{"compound": "tetragonal C3NbTaTi", "space_group": "I4mm", "method": "GGA-PBEsol", "a [Å]": 3.115, "lattice parameter c [Å]": 13.18, "density [g/cc]": 9.291, "mean nearest-neighbour distance [Å]": 2.161}
{"compound": "rhombohedral Si2Sr", "space_group": "R-3m", "method": "GGA-PBEsol", "lowest q = 0 optical phonon frequency ν_opt (minus sign if imaginary) [cm⁻¹]": 127.9, "basal-plane ρe-ph at room temperature [uOhm cm]": 39.37, "phonon resistivity ρph parallel to c at room temperature [uOhm cm]": 25.55, "EPC constant λ": 0.144, "conduction-electron mean free path at room temperature [nm]": 15.16}
{"compound": "zinc-blende ZnSe", "space_group": "F-43m", "system": "at 1.5 GPa", "measured": "ZnSe (F-43m) at ambient pressure: band gap = 2.58 eV (298 K)", "method": "GW (G0W0 from PBEsol)", "calculated Eg (direct) [eV]": 2.444}
{"compound": "zinc-blende OZn", "system": "+4.5% biaxial strain in the (111) plane, other dimensions held", "measured": "unstrained OZn (zinc blende, F-43m): band gap = 3.27 eV", "method": "RPBE", "calculated energy band gap [eV]": 0.48}